Calculated properties

Within DFT (r2SCAN), CaIr4La [F-43m] is found to have a lightness in the CIE L*a*b* color space of 86, a CIELAB a* of 0.00, a b* (CIELAB color) of 5 and a chroma (C*_ab) of 5.